{"compound": "H-passivated Ge(100)-(2×1), each dimer atom bonded to one H", "system": "reaction Ge-H* + BCl3 → Ge-Cl* + BHCl2 (ligand's swap with surface hydrogen), 1.28 nm² cell", "method": "r²SCAN+rVV10", "remark": "not checked against measurements", "activation energy with respect to the adsorbed reactant [eV]": 0.47, "transition-state energy relative to the separated reactants [eV]": 0.17, "Ea,rev (from adsorbed products) [eV]": 0.53, "effective energy barrier including the desorption step (largest climb from any state to any later state) [eV]": 0.47}
{"compound": "(0001)-oriented α-quartz (SiO2) with 9.7 × 10¹⁴ geminal surface hydroxyls per cm²", "system": "etch step (*O)SiF3 + ClF3(g) → *OClF2 + SiF4(g) (ClF3 breaking the last Si-O back bond; once the site has reacted with 1 HF), 1.44 nm² cell", "method": "transition-state theory on RPBE//r²SCAN+rVV10", "remark": "r2SCAN+rVV10 missed its lab check on barriers; a lower path may exist", "log10 of the elementary-step rate per free surface site in s⁻¹ from the gas at p = 1 Torr and T = 25 °C": -35.9, "log10 of the elementary-step rate per free surface site in s⁻¹ from the gas at p = 1 Torr and T = 250 °C": -20.7, "log10 of the elementary-step rate per free surface site in s⁻¹ from the gas at p = 1 Torr and T = 600 °C": -12.4}
{"compound": "N dangling bond (backed by three Ga) with added OH near the interface of Si3N4 on the polar faces of GaN", "system": "1.0 Å into the GaN from interface 2, the N face, (000-1), of GaN against Si3N4", "method": "HISS", "remark": "one site in one model; the glass itself may hold the carrier; a lower structure may be missing; a nearby site is lower; a lower state of another sort isn't counted; its depth differs with its charge; the same calculation in HSE06 missed its lab check", "(+1/0) charge transition level above the VBM of GaN [eV]": 0.77}
{"compound": "gas-phase reaction Hf(CH3O)3Cp + SiF(OH)(OSiH3)2 → Hf(OSiF(OSiH3)2)(CH3O)2Cp + CH3OH", "system": "second reactant: a molecular model of a silanol beside a fluoride; surface modeled: silica", "method": "ωB97X-D3(BJ)", "ΔSr(T = 298 K, P = 1 bar) [J/(mol K)]": -55.4}
{"compound": "a-HfO2/a-SiO2 stack", "system": "O atom (bonded to 3 Hf at 1.92 to 2.13 Å; 3.9 Å from the defect's centre; 3.2 Å into the amorphous HfO2 from the other interface) at an O vacancy (charge +2; 5.5 Å into the amorphous HfO2 from the interface) in a stack", "method": "DFT-HSE06", "remark": "one small model of the interface", "q_O (IAO, ground state) [e]": -0.65}
{"compound": "N solute atom at the [1-10]-axis Σ11 symmetric tilt CSL boundary on the (113) plane of fcc Au", "system": "one solute atom per 0.71 nm²", "method": "DFT-PBEsol", "remark": "the same calculation in r2SCAN missed its lab check", "minimum segregation energy over all sites, relative to an interstitial site in bulk Au (negative if bound) [eV]": -0.50}
{"compound": "oxidation of the Si-Si bond in the SiF3-SiF3 cluster (a model for silicon) by the HO2⁻ anion in aqueous medium", "system": "3 further explicit waters, etchant at 1 mol/L, multistep oxidation", "method": "ωB97M-V/SMD//B3LYP-D4", "remark": "this method missed its lab check", "ΔG‡ at 25 °C (maximum rise in G from the reactants or any prior minimum) [kJ mol⁻¹]": 32.4, "log10(k_Eyring/s⁻¹) per bond at 25 °C with 1 mol/L etchant": 7.1}
{"compound": "amorphous multicomponent oxide with In, Ga and Zn cations in a mole ratio of 5:1:6", "system": "O atom (bonded to 2 In and 2 Zn at 2.00 to 2.40 Å), defect-free, quenched sample 6", "method": "LAK on r²SCAN geometries", "remark": "such values missed their lab check; a learned potential made the glass", "¹⁷O QCC (C_Q) [MHz]": -1.14}
{"compound": "amorphous Ga2O3", "system": "O atom (bonded to 3 Ga; 2.69 Å from the defect) at an O vacancy (charge +2; the missing O was bonded to 4 Ga; nearest metals Ga at 2.1 Å, Ga at 2.2 Å, Ga at 2.3 Å, Ga at 2.5 Å and Ga at 3.4 Å)", "method": "HSE06 on r²SCAN geometries", "remark": "such values missed their lab check; a learned potential made the glass", "¹⁷O QCC (C_Q) [MHz]": 4.91}
{"compound": "Fe(110) + adatom", "system": "reaction Fe(hfac)* → Fe(hfac)(g) at the added Fe atom (originally bonded to 4 Fe), 1.44 nm² cell", "method": "RPBE//r²SCAN+rVV10", "remark": "not checked against measurements; another spin state is close in energy", "energy change on desorption of the etch product [eV]": 2.19}
{"compound": "4H-SiC", "space_group": "#186", "system": "As_Si–H_i complex, on the quasi-cubic site of Si, net spin 0 μB at charge +2 and 1 μB at charge +1, in a metastable form at charge +2", "method": "DD-r²SCAN + one-dimensional multiphonon theory with HSE06 coupling", "remark": "one charge is never the lowest (negative U); the pair isn't bound at some charges; one vibration describes it poorly; such values missed their lab check badly, and real capture can be far faster", "hole trapping cross-section at room temperature, direct multiphonon mechanism, trap charge +1 before capture [cm²]": 2.8e-19}
{"compound": "the reaction Ni(dmap)2* → Ni(dmap)* + dmap* on Al/Ni-terminated NiAl(110) precovered with 1.8 dmap per nm²", "system": "1.64 nm² cell, dmap: 1-dimethylamino-2-propoxide", "method": "harmonic transition-state theory on rev-vdW-DF2", "remark": "this method missed its lab check on clean surfaces' barriers; the layer rearranges into a higher form than its reference, and a lower one may exist; the search may have missed a lower arrangement of the layer; any barrier to entering the layer is left out; DFT didn't follow the whole path; may be too fast, as any rise to the separated fragments isn't counted", "log10 of the reactive sticking probability at 300 °C, assuming no blocking by the layer": -7.9}